Within HSE, S at the Cl position (S<sub>Cl</sub>) in a sheet of LiO<sub>2</sub>Cl (1 in every 8 substituted) is found to have a lattice constant a of 4.655 Å, a height between the outermost atoms of 3.817 Å, a mean distance from the doped site to its 2 nearest neighbours of 1.506 Å and a change in area per atom of -0.535 %.